{"compound": "a free-standing (210) film of 8 cation layers cut from antipolar orthorhombic (Pbca) HfO2", "system": "indexed on a 10.0 × 5.2 × 5.0 Å cell, bare", "method": "r²SCAN+rVV10", "remark": "not checked against measurements", "surface energy σ (mean of both faces) [J/m^2]": 2.06, "energy difference E − Em (m: bulk monoclinic P21/c phase) [meV per cation]": 609.1, "energy of the parent bulk crystal relative to the bulk monoclinic (P21/c) phase [meV per cation]": 24.0, "magnitude of the vacuum potential step across the slab [eV]": 0.00}
{"compound": "unsupported 5-cation-layer Hf0.5Zr0.5O2 (111) slab cleaved from the monoclinic P21/c phase", "system": "Hf and Zr in alternate planes, with 4 HF taken up on each face per 49 Å² cell", "method": "r²SCAN+rVV10", "remark": "not checked against measurements", "surface energy σ (mean of both faces, relative to the crystal and free HF at 0 K) [J/m^2]": -0.83, "excess energy over the bulk monoclinic (P21/c) polymorph and free HF molecules at 0 K [meV per cation]": -253.3, "reaction energy per HF taken up by the bare film (negative if exothermic) [eV]": -1.890}
{"compound": "PtSi(110) surface", "space_group": "Pnma, #62", "system": "outer planes as cut: Si/Si/Pt2/Si at depths of 0.0/0.4/1.0/1.5 Å, axes: 5.7 × 3.6 × 6.0 Å", "method": "r²SCAN+rVV10//rev-vdW-DF2", "remark": "not checked against measurements", "surface energy σ (at mid-range chemical potentials) [J/m^2]": 1.76}
{"compound": "unsupported 6-cation-layer ZrO2 (001) slab cleaved from the monoclinic P21/c phase", "system": "with 1 × (3 O replaced by 2 N) on each face per 27 Å² cell", "method": "PBEsol on r²SCAN+rVV10 geometries", "remark": "not checked against measurements", "surface energy σ (mean of both faces, relative to the crystal and free NH3 and H2O at 0 K) [J/m^2]": 4.45, "energy with respect to the bulk monoclinic (P21/c) phase and isolated NH3 and H2O molecules at 0 K [meV per cation]": 1243.5, "substitution energy relative to the bare film per 3 O replaced with 2 N, with NH3 as reactant and H2O as product (negative if favourable) [eV]": 4.869, "magnitude of the vacuum potential step across the slab [eV]": 0.00}
{"compound": "(110)-cut slab of B1-MgO (Fm-3m) with 16 cationic layers and vacuum on both sides", "system": "bare", "method": "r²SCAN+rVV10", "remark": "not checked against measurements", "surface energy σ (mean of both faces) [J/m^2]": 2.70, "energy relative to the bulk rock salt (Fm-3m) phase [meV per cation]": 261.5, "magnitude of the vacuum potential step across the slab [eV]": 0.00}
{"compound": "a free-standing (100) film of 6 cation layers cut from brookite (Pbca) TiO2", "system": "indexed on a 9.2 × 5.4 × 5.1 Å cell, with 1 HCl taken up on each face per 28 Å² cell", "method": "r²SCAN on r²SCAN+rVV10 geometries", "remark": "not checked against measurements", "surface energy σ (mean of both faces, relative to the crystal and free HCl at 0 K) [J/m^2]": 0.45, "reaction energy per HCl taken up by the bare film (negative if exothermic) [eV]": -1.230}
{"compound": "a free-standing (0001) film of 6 cation layers cut from wurtzite (P63mc) AlN", "system": "2×2 cell, with 3 × (Cl⁻ added on the positive face and H⁺ added on the negative face) per 33 Å² cell", "method": "LDA on r²SCAN+rVV10 geometries", "remark": "not checked against measurements", "surface energy σ (mean of both faces, relative to the crystal and free HCl at 0 K) [J/m^2]": -0.02, "E − E(bulk P63mc wurtzite + free HCl) at 0 K [meV per cation]": -3.8, "adsorption energy ΔE_ads of HCl on the bare slab, normalized per pair of surface charges added (negative if stabilizing) [eV]": -5.176}
{"compound": "a free-standing (010) film of 10 cation layers cut from β (C2/m) Ga2O3", "system": "indexed on a 12.2 × 3.0 × 5.8 Å cell, with 7 HF taken up on each face per 69 Å² cell", "method": "PBEsol on r²SCAN+rVV10 geometries", "remark": "not checked against measurements", "surface energy σ (mean of both faces, relative to the crystal and free HF at 0 K) [J/m^2]": -0.95, "energy relative to the bulk β (C2/m) phase and free HF at 0 K [meV per cation]": -205.1, "reaction energy per HF taken up by the bare film (negative if exothermic) [eV]": -1.425}
{"compound": "Pt2Si(100) surface", "space_group": "I4/mmm, #139", "system": "axes: 4.0 × 4.0 × 6.0 Å", "method": "RPBE//rev-vdW-DF2", "remark": "not checked against measurements", "surface energy σ [J/m^2]": 1.28}
{"compound": "freestanding (0001)-oriented α-Al2O3 (corundum structure, R-3c) film 8 cation layers thick", "system": "indexed on a 4.8 × 4.8 × 13.0 Å cell, with 2 HF taken up on each face per 20 Å² cell", "method": "PBEsol on r²SCAN+rVV10 geometries", "remark": "not checked against measurements", "surface energy σ (mean of both faces, relative to the crystal and free HF at 0 K) [J/m^2]": -0.74, "ΔE vs. bulk α phase (R-3c) + free HF at 0 K [meV per cation]": -112.7, "reaction energy per HF taken up by the bare film (negative if exothermic) [eV]": -1.580}
{"compound": "Mo", "space_group": "Im-3m", "system": "(501) surface, unreconstructed, vicinal to (100)", "method": "LDA on rescaled PBEsol geometries", "remark": "not checked against measurements", "surface energy σ [J/m^2]": 3.66, "measured": "Mo (bcc, Im-3m): mean surface energy = 2.2 J/m²"}
{"compound": "Ni2Al3(11-21) surface", "space_group": "P-3m1, #164", "system": "outer planes as cut: Ni/Al/Al/Ni at depths of 0.0/0.4/0.9/1.3 Å, axes: 4.0 × 4.0 × 4.9 Å", "method": "optB88-vdW//rev-vdW-DF2", "remark": "not checked against measurements", "surface energy σ (at mid-range chemical potentials) [J/m^2]": 2.14}
{"compound": "free-standing (0001) film of 4 cation layers cut from hexagonal (P-3m1) La2O3", "system": "indexed on a 3.9 × 3.9 × 6.1 Å cell, in-plane lattice relaxed, with areas as cut, bare", "method": "r²SCAN on r²SCAN+rVV10 geometries", "remark": "not checked against measurements", "surface energy σ (mean of both faces) [J/m^2]": 0.74, "energy relative to the bulk hexagonal (P-3m1) phase [meV per cation]": 309.9, "magnitude of the vacuum potential step across the slab [eV]": 0.01}
{"compound": "free-standing (110) film of 5 cation layers cut from zinc blende (F-43m) ZnO", "system": "indexed on a 4.5 × 4.5 × 4.5 Å cell, bare", "method": "PBEsol on r²SCAN+rVV10 geometries", "remark": "not checked against measurements", "surface energy σ (mean of both faces) [J/m^2]": 1.04, "total energy with respect to the bulk wurtzite structure (space group P63mc) [meV per cation]": 393.9, "energy of the crystal that it was cut from relative to the bulk wurtzite (P63mc) phase [meV per cation]": 13.9, "magnitude of the vacuum potential step across the slab [eV]": 0.00}